DFT results

Task: estimate the r2SCAN+U result for cesium calcium manganese fluoride (Cs$_{4}$CaMn$_{3}$F$_{12}$) in Im$\bar{3}$m.
Answer: energy offset ΔE to the next same-spin valence band 0.00 eV

Task: estimate the r2SCAN+U+rVV10 result for MgMn3Br8 in R-3m.
Answer: CBM effective mass 2.20 mₑ

Task: estimate the r2SCAN meta-GGA result for intermetallic Mg$_{9}$In$_{2}$Al in P4/mmm.
Answer: lightness (L*) 93, a* 0.00, color parameter b* -1 and chroma C* 1

Q: What does r2SCAN+U give for RbKPuF6 in P-31c?
A: The mean atoms-in-molecules (AIM) basin volume for Rb is 27.7 Å^3, the mean atoms-in-molecules (AIM) basin volume for K is 20.2 Å^3, the mean atoms-in-molecules (AIM) basin volume for Pu is 16.7 Å^3 and the mean atoms-in-molecules (AIM) basin volume for F is 19.2 Å^3.

Task: estimate the r2SCAN meta-GGA result for Zr$_{4}$CSb$_{2}$P in P$\bar{3}$m1.
Answer: bulk modulus B$_{0}$ 131 GPa

Q: What does r2SCAN meta-GGA give for copper tin fluoride (CuSnF$_{6}$) in P$\bar{1}$?
A: The bulk modulus B$_{0}$ is 28 GPa.

Q: What does r2SCAN meta-GGA give for intermetallic Sr$_{5}$Pd$_{2}$ in C2/c?
A: The Sr-4d N(E$_{F}$) per eV per Sr atom is 0.53 and the Pd-4d N(E$_{F}$) per eV per Pd atom is 0.070.

Q: What does r2SCAN+rVV10 shifted to the HSE06 gap give for CaDyCuTe3 in P21/m (remark: 4f levels left out)?
A: The calculated onset energy in excess of the band gap E$_{g}$ is 0.89 eV, the lowest photon energy with direct absorption coefficient α$_{dir}$ ≥ 10 μm⁻¹ is 2.67 eV, the 589 nm absorption coefficient due to k-conserving transitions is 1.8 per μm and the ideal solar cell efficiency η (thickness L = 0.5 μm, direct absorption) is 14.8 %.

Q: What does r2SCAN meta-GGA give for intermetallic Nb$_{2}$Au in Fmmm?
A: The real part of the dielectric constant at a wavelength of 633 nm is -6.8 and the imaginary relative permittivity (2nk) at 633 nm is 27.

Task: estimate the r2SCAN+rVV10 result for TiTaBi in P4/nmm.
Answer: resistivity–mean free path product along the worst axis 149 ×10⁻¹⁶ Ω m²

Task: estimate the r2SCAN+rVV10 result for Rb2Ag2US4 in C2/m.
Answer: b-axis hole mass m$_{h}$,b 0.94 mₑ and hole effective mass along the a axis 8.0 mₑ

Q: What does r2SCAN+U give for cesium plutonium fluoride (CsPu$_{3}$F$_{10}$) in C2/m?
A: The Cs 5p PDOS per atom integrated over occupied states is 5.9, the Cs 5p-band center vs. VBM (occupied states) is -8.04 eV, the Pu 6d PDOS per atom integrated over occupied states is 0.9, the Pu 6d-band center vs. VBM (occupied states) is -6.19 eV, the Pu 5f PDOS per atom integrated over occupied states is 5.1 and the Pu 5f-band center vs. VBM (occupied states) is -0.79 eV.